Task: estimate the hybrid DFT (HSE06) result for the S-C pair (S(Si)–C(i)) in Si (charge +1, spin 1/2, about Cs symmetry, nucleus: Si with 4 Si at 2.34 to 2.36 Å, 3.37 Å from the atom with the most spin, mean of 2 alike) (remark: the isotropic part lacks core polarization).
Answer: principal ²⁹Si hyperfine value (smallest in size) -16.4 MHz, principal ²⁹Si hyperfine value (middle in size) -16.7 MHz and principal ²⁹Si hyperfine value (largest in size) -33.0 MHz